{"formula": "zircon-type HfSiO4", "case": "Y-Si pair (YHf–SiHf), charge 0, spin 1/2, about Cs symmetry, nucleus: O with 1 Si at 1.61 Å and 2 Hf at 2.12 to 2.27 Å, 2.7 Å from the atom with the most spin, mean of 2 alike", "xc": "DD-PBE0 on HSE06 geometries", "remark": "a lower, rearranged state exists; the sign means little, as η is near 1", "¹⁷O nuclear quadrupole coupling e²Qq/h [MHz]": 2.74}
{"formula": "monoclinic ZrO2", "sg": "P21/c", "case": "O-Ti pair (O(i)–Ti(Zr)), charge -1, spin 1/2, about C1 symmetry, nucleus: O with 3 Zr at 2.05 to 2.18 Å, 2.53 Å from the atom with the most spin", "xc": "DD-PBE0 on HSE06 geometries", "remark": "this charge is never the stable one; the sign means little, as η is near 1", "¹⁷O nuclear quadrupole coupling e²Qq/h [MHz]": -0.88}
{"formula": "monoclinic HfO2", "sg": "P21/c", "case": "Ta-Lu pair (TaHf–LuHf), charge +1, spin 1/2, about C1 symmetry, nucleus: O with 2 Hf at 2.14 to 2.16 Å and 1 Lu at 2.33 Å, with the most spin", "xc": "r2SCAN on HSE06 geometries", "¹⁷O nuclear quadrupole coupling e²Qq/h [MHz]": -11.3, "site spin magnetisation (Voronoi-cell integration) [electrons]": 0.644}
{"formula": "alpha-Al2O3", "sg": "R-3c", "case": "interstitial Pt, charge +1, spin 1/2, about C1 symmetry, nucleus: O with 3 Al at 1.86 to 1.94 Å and 1 Pt at 2.02 Å, 2.02 Å from the atom with the most spin", "xc": "r2SCAN on HSE06 geometries", "¹⁷O nuclear quadrupole coupling e²Qq/h [MHz]": -4.39, "site spin magnetisation (Voronoi-cell integration) [electrons]": 0.094}
{"formula": "HfZrO4", "sg": "Pc", "case": "Al on Zr's site next to Ti on Hf's site, polar orthorhombic phase, Hf and Zr in alternate (001) planes, charge -2, spin 1/2, about C1 symmetry, nucleus: O with 1 Al at 1.91 Å, 1 Hf at 2.06 Å and 1 Zr at 2.18 Å, 2.79 Å from the atom with the most spin", "xc": "r2SCAN on HSE06 geometries", "¹⁷O nuclear quadrupole coupling e²Qq/h [MHz]": -1.67, "site spin magnetisation (Voronoi-cell integration) [electrons]": 0.005}
{"formula": "β-Ga2O3", "case": "F-Be pair (FO–BeGa), charge +1, spin 1/2, on the Ga site with 4 O at a mean 1.84 Å and the O site with 3 Ga at a mean 1.91 Å, about C1 symmetry, nucleus: O with 1 Be at 1.74 Å and 2 Ga at 1.93 to 2.13 Å, with the most spin", "xc": "r2SCAN on HSE06 geometries", "¹⁷O nuclear quadrupole coupling e²Qq/h [MHz]": -8.28, "site spin magnetisation (Voronoi-cell integration) [electrons]": 0.663}